| formula | symmetry | method | remark | highest mode slope [cm-1/GPa] | highest mode Gruneisen parameter | least Gruneisen parameter of modes from 50 cm-1 | bulk modulus [GPa] |
|---|---|---|---|---|---|---|---|
| niobium nickel carbide (Nb4Ni2C) | Fd-3m | DFT-r2SCAN | In frozen waves, with the same functional and other k-points, the mode nearest to the one at 51 cm⁻¹ lies at 62, so that frequency is doubtful | 3.7 | 1.23 | -2.8 | 219 |